DFT results

Task: estimate the r2SCAN+rVV10 result for monoclinic MnIn17Ga18As35Te (Pm).
Answer: shear modulus G 35 GPa and Young's modulus of elasticity 89 GPa

Q: What does r2SCAN+rVV10 give for a (11-20) slab of trigonal ScAl2AsTe3 (P3m1)?
A: The E_surf is 0.7 J m⁻².

Q: What does r2SCAN+rVV10 give for tetragonal Sr2CaF6 (I4/mmm)?
A: The shear modulus G is 38 GPa and the Young's modulus of elasticity is 98 GPa.

Task: estimate the r2SCAN+rVV10 result for the (10-1) surface of ZnBe4Se5 (P21).
Answer: E_surf 0.6 J m⁻²

Task: estimate the DFT (r2SCAN) result for tetragonal Ni2Ir3Ga3 (P4/mmm).
Answer: cell volume per atom 13 Å^3/atom

Task: estimate the DFT (r2SCAN) result for hexagonal Pd3Au7 (P-6).
Answer: calculated density 16.84 g/cm^3, energy relative to competing phases 27 meV per atom, cohesion energy 3.70 eV atom⁻¹ and density of states at the Fermi energy 0.26 per eV per atom

Task: estimate the r2SCAN+rVV10 result for TlZr2Se4 (Cmcm).
Answer: E_form -1.3 eV atom⁻¹

Q: What does r2SCAN+rVV10 give for orthorhombic Sr4PtBO3N (Imm2)?
A: The magnetic moment per atom is 0.0 Bohr magnetons per atom.

Task: estimate the r2SCAN, from the Fermi surface result for orthorhombic MnCo4Ga3 (Pmmm).
Answer: direction-averaged plasma frequency 3.38 eV

Task: estimate the the study of a defect in HSE06 (with r2SCAN's lattice and size correction) result for Zr on La's site in LaTaO4 (I41/a).
Answer: dopant donor level below the CBM (HSE06) 1.48 eV, defect acceptor ionization energy E_A − E_V calculated with HSE06 5.76 eV and deepest defect energy level above the VBM or below the CBM, whichever is closer (DFT-HSE06) 1.48 eV

Q: What does DFT (r2SCAN) give for Ta3Au4 (P4/nmm)?
A: The bulk modulus K is 191 GPa.

Q: What does DFT (r2SCAN) give for monoclinic Sc3SiTe2 (C2/m)?
A: The bulk modulus K is 70 GPa.